Calculated properties

Formula & Space group & Case & Functional & Distance from Na to its nearest atom (in the bulk, charge -1) [Å] & Löwdin charge of Na (in the bulk, charge -1) [e] \\
\hline
CdTe (cadmium(II) telluride) & #216 & Na on Cd's site at the Cd core of the Frank partial of interstitial type, (111) stacking fault bounded by a 1/3⟨111⟩ partial running along ⟨110⟩, minimum-energy core found, linear defect density 1 per 18.5 Å & r2SCAN meta-GGA & 2.95 & 0.60 \\